crystal	space group	case	theory	remark	result
ZrBi	Cmcm	r2SCAN structure, axes a < b < c	LAK + Boltzmann transport with a constant mean free path	not checked against measurements	transverse orbital magnetoresistance ratio averaged over three axes for field times mean free path of 100 T nm 1.2 %; transverse orbital magnetoresistance ratio averaged over three axes for field times mean free path of 1000 T nm 34 %; orbital magnetoresistance with field parallel to current (average of three axes, B times mean free path = 100 T nm) 0.40 %; orbital magnetoresistance with field parallel to current (average of three axes, B times mean free path = 1000 T nm) 8.3 %
m-hafnium oxide	-	Os_Hf, lowest-energy configuration for each charge state	HSE06	the supercell may bias an open shell's anisotropy; not checked against measurements	lowest principal elastic dipole moment at charge 0 (positive sign: defect expands the lattice) -9.5 eV; intermediate eigenvalue of the elastic dipole tensor in charge state 0 (positive for lattice expansion) -1.3 eV; largest principal value of the elastic dipole tensor in charge state 0 (positive for lattice expansion) 2.5 eV
reaction MoOF4(g) + 2 Al(CH3)3(g) → Mo(s) + 2 Al(CH3)F2(g) + CO(g) + 3 CH4(g)	-	-	CCSD(T) with measured sublimation enthalpies	-	ΔH_298K for the reaction -6.35 eV
gas-phase dissociative ionization e⁻ + RuMe3 → RuMe2 + CH3⁺ + 2 e⁻	-	-	r²SCAN-D4//ωB97X-D3(BJ)	not checked against measurements	thermodynamic threshold energy at 0 K 12.59 eV
antipolar orthorhombic (Pbca) Hf0.5Zr0.5O2 with La on 12.5% of the cation sites, Ti on 6.25% of the cation sites and compensating vacancies on 3.12% of the O sites	-	stress-free, one quasi-random Hf13Zr13La4Ti2O62 cell	r²SCAN+rVV10	not checked against measurements	energy relative to the polar orthorhombic Pca2_1 phase -18.6 meV per formula unit
3-layer stack of MoSi2N4 in AbBcBbA BcCaCcB AbBcBbA stacking	-	stacking notation starts at the bottom, capitals mark anions	LDA	not checked against measurements	vdW gap d_vdW between layers 1 and 2 from the bottom (atomic plane to atomic plane) 2.997 Å; vdW gap d_vdW between layers 2 and 3 from the bottom (atomic plane to atomic plane) 2.997 Å
zinc oxide	P6_3mc	Be on Zn's site at the prismatic stacking fault on (11-20), shift vector 1/2[1-101], supercell charge 0	r2SCAN	-	QTAIM charge of Be in the site adjacent to the fault plane 1.76 e; dNN(Be), site closest to fault plane 1.676 Å; Bader charge of Be far from the fault 1.77 e; Be nearest-neighbour distance far from the fault plane 1.698 Å; V_rel (far from the fault) -12.7 Å^3
H-atom loss on electron ionization of gaseous GaH2(NH3) (products: GaH(NH3)⁺ + H + 2 e⁻)	-	-	ωB97M-V//ωB97X-D3(BJ)	not checked against measurements	thermodynamic threshold energy at 0 K 8.93 eV